formula  system  method  remark  activation barrier from the adsorbed reactant [eV]
the reaction Mo((CH3)3CN)2(N(CH3)2)2* → Mo((CH3)3CN)2(CH3NCH2)(N(CH3)2)* + H* on Mo(321) precovered with 5.4 CH3 per nm²  1.67 nm² cell  RPBE//rev-vdW-DF2  the layer rearranges into a higher form than its reference, and a lower one may exist; an adsorbed state may be short-lived; the barrier may be far too high, as the path may not begin at the reactant's lowest pose; the search may have missed a lower arrangement of the layer; the reactant is unbound in this method, so this means little  1.67